Calculated properties

Calculations on Cu diffusion along the Σ7(321)[-111] STGB in fcc Al with r2SCAN (remark: this method missed its lab check) yield a segregation energy from its most stable site in bulk Al (negative if bound) of -0.44 eV.